1. B at the Σ3(111)[1-10] coherent twin boundary in fcc Cu, boundary loaded with 1.51 solute atoms per nm²: RPBE (remark: the same calculation in r2SCAN missed its lab check; the solute's site lies off the boundary plane) segregation energy at the most stable site, relative to the most stable site in bulk Cu (negative = bound) 0.01 eV